Computed values

Within DFT (r2SCAN), a (1 1 0) slab of cubic Ta<sub>3</sub>IrGe<sub>2</sub>C (No. 227) is found to have a surface energy γ of 1.84 J m⁻².
A (1 0 0) slab of monoclinic (NH<sub>4</sub>)<sub>2</sub>CsAgZn<sub>4</sub>F<sub>12</sub> (No. 6) was studied in DFT (r2SCAN), where its surface energy γ equals 0.48 J m⁻².
Within r2SCAN+rVV10, a (0001) slab of rhombohedral Y<sub>5</sub>Zr<sub>2</sub>N<sub>6</sub>F<sub>2</sub> (No. 166) is found to have a surface energy γ of 0.28 J m⁻².
A (0 1 1) slab of monoclinic Hf<sub>2</sub>ZrTi<sub>2</sub>Os<sub>5</sub>Ir<sub>5</sub>Al<sub>5</sub> (No. 5) was studied in DFT (r2SCAN) (remark: may be polar), where its surface energy γ equals 2.93 J m⁻².
A (0 0 1) slab of tetragonal TlGa<sub>3</sub>N<sub>4</sub> (No. 121) was studied in DFT (r2SCAN) (remark: may be polar), where its surface energy γ equals 1.97 J m⁻².
Within DFT (r2SCAN), a (11-23) slab of hexagonal CaNi<sub>4</sub>B (No. 191) (NM calculation) is found to have a surface energy γ of 2.01 J m⁻².
Within DFT (r2SCAN), a (1 -2 0) slab of triclinic Ni<sub>4</sub>Pt<sub>7</sub> (No. 2) is found to have a surface energy γ of 1.71 J m⁻².
A (1 0 2) slab of tetragonal TiCoZn<sub>2</sub> (No. 139) was studied in DFT (r2SCAN) (remark: perhaps lowered by a distortion), where its surface energy γ equals 1.78 J m⁻².